| Crystal | Space group | Theory | Remark | B/G ratio | Speed of sound (longitudinal) [km/s] | S-wave velocity V_S [km/s] | v_m [km/s] | Characteristic Debye temperature Θ [K] | κ_min [W/mK] |
|---|---|---|---|---|---|---|---|---|---|
| U2Pd2In | P4/mbm | r²SCAN | metallic, and in good metals electrons carry most of the heat | 2.79 | 3.40 | 1.67 | 1.88 | 197 | 0.47 |